Simulation summary

Sc5Ge3(10-11) slab (space group P63/mcm, No. 193), terminated by a half-occupied layer of Sc over Ge, Sc, ScGe, Sc, Ge and 2 Sc by DFT (r2SCAN) => surface energy 1.62 J/m2
wurtzite copper hydride(10-10) slab, terminated by CuH over CuH by DFT (r2SCAN) => surface energy 0.55 J/m2
AuK2Sb(110) slab (space group Cmcm, No. 63), terminated by a half-occupied layer of K over Sb by r²SCAN+rVV10 => surface energy 0.39 J/m2
ZnPr2BaO5(102) slab (space group I4/mcm, No. 140), terminated by Pr over O by DFT (r2SCAN) => surface energy 1.10 J/m2